DFT results

Compound, Space group, Method, Result
WO3, R-3c, DFT-r2SCAN, average atomic basin volume of tungsten from Bader analysis 8.6 Å3; average atomic basin volume of oxygen from Bader analysis 14.3 Å3
PbTl2SiO4, #31, r2SCAN+rVV10, average atomic basin volume of thallium from Bader analysis 29.8 Å3; average atomic basin volume of lead from Bader analysis 23.1 Å3; average atomic basin volume of silicon from Bader analysis 2.9 Å3; average atomic basin volume of oxygen from Bader analysis 15.6 Å3